Computed values

Calculations on the rearranged defect that replaces one Zr with B in orthorhombic ZrSi2 (Cmcm, orthorhombic) with PBEsol + defect scattering theory (remark: not checked against measurements; less reliable, as a host atom has left its site) yield a residual resistivity in the dilute limit (averaged over directions) of 36.4 μΩ cm per at.%.

Calculations on C at a vacancy of Au near Au on Al's site in monoclinic AuAl (P2_1/m, monoclinic) (replacing one 2e Al atom whose nearest neighbor is Au at 2.59 Å, cell with β = 92°) with RPBE + defect scattering theory (remark: not checked against measurements; less reliable, as a host atom has left its site; may depend on the cell's size) yield a residual resistivity in the dilute limit (averaged over directions) of 41.2 μΩ cm per at.%.

With r²SCAN + defect scattering theory, we obtain for a defect pair of an O interstitial and an Al vacancy defect in trigonal Cu2Al3 (P-3m1, trigonal) (empty 1a site of the Al sublattice) (remark: not checked against measurements; only metastable, as the same atoms are lower as a pair) a residual resistivity in the dilute limit (averaged over directions) of 31.0 μΩ cm per at.%, a residual resistivity in the dilute limit (along a) of 27.6 μΩ cm per at.% and a residual resistivity in the dilute limit (along c) of 37.7 μΩ cm per at.%.

Calculations on one extra Ga atom in cubic CoSi2 (Fm-3m, cubic) (Co-site kick-out, with the displaced Co kept in the cell) with PBEsol + defect scattering theory (remark: not checked against measurements; less reliable, as a host atom has left its site; probably only metastable against splitting into two defects) yield a residual resistivity in the dilute limit of 14.7 μΩ cm per at.%.

With PBEsol + defect scattering theory, we obtain for interstitial O next to a vacancy of Al in Al2Y (Fd-3m) (remark: not checked against measurements) a residual resistivity in the dilute limit of 46.9 μΩ cm per at.%.

With r²SCAN + defect scattering theory, we obtain for an added P atom in RhSi (Pnma) (having taken the site of one Si, which it pushed off) (remark: not checked against measurements; only the initial slope, as a whole at.% may add far less; less reliable, as a host atom has left its site; may depend on the cell's size; probably only metastable against splitting into two defects; may not be converged with the cell's size) a residual resistivity in the dilute limit (averaged over directions) of 209 μΩ cm per at.%, a residual resistivity in the dilute limit (along a) of 427 μΩ cm per at.%, a residual resistivity in the dilute limit (along b) of 70.8 μΩ cm per at.% and a residual resistivity in the dilute limit (along c) of 131 μΩ cm per at.%.

With LAK + defect scattering theory, we obtain for interstitial N next to a vacancy of Si in HfSi2 (Cmcm) (vacancy on the 4c Si site whose nearest neighbor is Si at 2.58 Å, in a hole beside the vacant site) (remark: not checked against measurements) a residual resistivity in the dilute limit (averaged over directions) of 75.8 μΩ cm per at.%.

Calculations on O at a vacancy of Al near Al on Zr's site in ZrAl (Cmcm) with PBEsol + defect scattering theory (remark: not checked against measurements; may depend on the cell's size) yield a residual resistivity in the dilute limit (averaged over directions) of 82.3 μΩ cm per at.%.

With LAK + defect scattering theory, we obtain for a defect pair of a F interstitial and a Zr vacancy defect in tetragonal Al3Zr (I4/mmm, tetragonal) (Strukturbericht D0_23) (remark: not checked against measurements) a residual resistivity in the dilute limit (averaged over directions) of 60.3 μΩ cm per at.%.

With LAK + defect scattering theory, we obtain for interstitial N next to a vacancy of Al in Al3Ta (I4/mmm) (vacancy on the 2b Al site, D022 structure) (remark: not checked against measurements; only the initial slope, as a whole at.% may add far less; may not be converged with the cell's size; spin-orbit coupling would change it) a residual resistivity in the dilute limit (averaged over directions) of 60.2 μΩ cm per at.%.

With PBEsol + defect scattering theory, we obtain for an added Ti atom in TiSi (Pnma) (having taken the site of one Si, which it pushed off) (remark: not checked against measurements; only the initial slope, as a whole at.% may add far less; less reliable, as a host atom has left its site; it's magnetic in only some functionals) a residual resistivity in the dilute limit (averaged over directions) of 113 μΩ cm per at.%.

With RPBE + defect scattering theory, we obtain for O at a vacancy of Ni near Ni on Al's site in Ni2Al3 (P-3m1) (replacing one 2d Al atom) (remark: not checked against measurements; another form has nearly the same energy) a residual resistivity in the dilute limit (averaged over directions) of 35.8 μΩ cm per at.%.

Calculations on interstitial C next to a vacancy of Hf in HfAl (Cmcm) with LAK + defect scattering theory (remark: not checked against measurements; only metastable, as the same atoms are lower as a pair) yield a residual resistivity in the dilute limit (averaged over directions) of 46.1 μΩ cm per at.%.

With RPBE + defect scattering theory, we obtain for an added Zr atom in Zr3Al (Pm-3m) (having taken the site of one Al, which it pushed off) (remark: not checked against measurements; a host atom left its site as it relaxed) a residual resistivity in the dilute limit of 63.0 μΩ cm per at.%.

With r²SCAN + defect scattering theory, we obtain for one extra Si atom in cubic NiSi2 (Fm-3m, cubic) (Ni-site kick-out, with the displaced Ni kept in the cell) (remark: not checked against measurements; the real crystal may never be dilute in its defects; less reliable, as a host atom has left its site; another form may be the real one) a residual resistivity in the dilute limit of 26.3 μΩ cm per at.%.

Calculations on an added Al atom in Ni5Al3 (Cmmm) (having taken the site of one Ni, which it pushed off, with the a axis shorter than b) with RPBE + defect scattering theory (remark: not checked against measurements; less reliable, as a host atom has left its site; may depend on the cell's size) yield a residual resistivity in the dilute limit (averaged over directions) of 46.9 μΩ cm per at.%.

With RPBE + defect scattering theory, we obtain for N at a vacancy of Ru near Ru on Al's site in tetragonal Ru2Al3 (I4/mmm, tetragonal) (replacing one 2a Al atom) (remark: not checked against measurements) a residual resistivity in the dilute limit (averaged over directions) of 99.5 μΩ cm per at.%.

With r²SCAN + defect scattering theory, we obtain for interstitial C next to a vacancy of Al in Al3V (I4/mmm) (vacancy on the 4d Al site, D022 structure) (remark: not checked against measurements; only the initial slope, as a whole at.% may add far less) a residual resistivity in the dilute limit (averaged over directions) of 122 μΩ cm per at.%, a residual resistivity in the dilute limit (along a) of 104 μΩ cm per at.% and a residual resistivity in the dilute limit (along c) of 158 μΩ cm per at.%.

With r²SCAN + defect scattering theory, we obtain for C on Si's site near Si on Ti's site in Ti5Si3 (P63/mcm) (replacing one 4d Ti atom) (remark: not checked against measurements; only the initial slope, as a whole at.% may add far less; probably only metastable against splitting into two defects) a residual resistivity in the dilute limit (averaged over directions) of 110 μΩ cm per at.%, a residual resistivity in the dilute limit (along a) of 128 μΩ cm per at.% and a residual resistivity in the dilute limit (along c) of 74.6 μΩ cm per at.%.

Calculations on a defect pair of a H interstitial and a Ti vacancy defect in orthorhombic TiSi2 (Fddd, orthorhombic) (a < b < c axis setting) with RPBE + defect scattering theory (remark: not checked against measurements) yield a residual resistivity in the dilute limit (averaged over directions) of 30.0 μΩ cm per at.%.

With PBEsol + defect scattering theory, we obtain for a defect pair of a F interstitial and a Cu vacancy defect in monoclinic CuAl (C2/m, monoclinic) (V_Cu(4i) whose nearest neighbor is Al at 2.38 Å, β = 125°) (remark: not checked against measurements) a residual resistivity in the dilute limit (averaged over directions) of 15.2 μΩ cm per at.%.

With PBEsol + defect scattering theory, we obtain for a defect pair of a N interstitial and an Al vacancy defect in orthorhombic Al2Ti (Cmmm, orthorhombic) (vacant Al 4j position, a axis shorter than b) (remark: not checked against measurements) a residual resistivity in the dilute limit (averaged over directions) of 33.2 μΩ cm per at.%.

With PBEsol + defect scattering theory, we obtain for a defect pair of an O interstitial and an Y vacancy defect in hexagonal Al3Y (P6_3/mmc, hexagonal) (remark: not checked against measurements) a residual resistivity in the dilute limit (averaged over directions) of 61.8 μΩ cm per at.%.

Calculations on a defect pair of a C interstitial and a Ca vacancy defect in orthorhombic CaSi (Cmcm, orthorhombic) (in a hole beside the vacant site) with LAK + defect scattering theory (remark: not checked against measurements) yield a residual resistivity in the dilute limit (averaged over directions) of 94.5 μΩ cm per at.%.